Formula  Space group  Case  Theory  Remark  Result
MgTiCuZn  F-43m  -  r2SCAN  -  enthalpy of formation -0.12 eV/atom
Nb2MoAlC2  P63mc  -  r2SCAN  -  atomic volume 13.0 Å3/atom
WSe3  Pbcm  -  PBEsol  -  enthalpy of formation 0.20 eV/atom
Cd3N2  R-3c  -  TPSS  -  N(E) within ~0.2 eV of EF 0.133 states/eV per atom
Nb2Ni2GeSi  P4mm  -  PBEsol  -  N(E) within ~0.2 eV of EF 0.818 states/eV per atom; polycrystalline shear modulus in the Voigt-Reuss-Hill approximation 97.61 GPa; modulus of elasticity (Hill average) 253.7 GPa; elastic tensor component C11 298.3 GPa; elastic tensor component C12 170.5 GPa; elastic tensor component C13 155.1 GPa
In4PAs2Sb  P-4m2  -  PBEsol  -  B0 54 GPa
YAl3O6  R3  +0.75% uniaxial deformation along [0001]  BLYP  -  strain energy per atom 0.423 meV atom⁻¹; tension-positive uniaxial stress 1.890 GPa
Mg3Al  Pm-3m  -  MS0  doubtful  Fermi-surface average of vF 10.34 10⁵ m/s
Ga3AlN3P  R3m  -  PBEsol on HSE06 bands+SOC  -  orientation-averaged electron mobility at 300 K 1132 cm2/V·s; electron mobility perpendicular to the c axis at 300 K 1078 cm2/V·s; μn (∥ c, T = 300 K) 1241 cm2/V·s; mean electron mobility in the plane of strain at 300 K 1078 cm2/V·s; electron mobility μe normal to the strain plane at 300 K 1241 cm2/V·s; μh (300 K, directional average) 74.79 cm2/V·s
IrRhPt10  I4/mmm  -1.5% (001) biaxial strain  r2SCAN  -  lattice parameter a 3.858 angstrom; lattice parameter c 24.01 angstrom; density ρ 20.87 g/cm3; ⟨dNN⟩ 2.726 angstrom; shortest Rh–neighbor distance in the first coordination shell 2.723 angstrom; longest Rh–X distance (X = first-shell neighbor) 2.728 angstrom
Sr3Ca3CoCu2Al3  Cm  under 2 GPa pressure  r2SCAN  without LO-TO splitting  ω_max(Γ) 316 cm⁻¹
LiMgPtAs  F-43m  -  RPA@r2SCAN  doubtful: it includes the strain energy of another functional's geometry  enthalpy of formation -0.61 eV/atom
cristobalite-type BAsO4  I-4  -  RS-DDH  -  calculated Eg (direct) 8.651 eV
ordered Mg0.5Hg0.5S  Pmn21  -  r2SCAN  -  enthalpy of formation -0.94 eV/atom
Cs2HgClBr3  Immm  -1% biaxial strain in the (100) plane  LDA  -  atomic volume 34.9 Å3/atom
NbAl3  P4/mmm  -  PBEsol+DMFT  -  largest screened d-shell local moment in the paramagnetic phase 0.071 Bohr magnetons; largest instantaneous d-electron local moment 1.719 Bohr magnetons; quasiparticle mass renormalization 1.048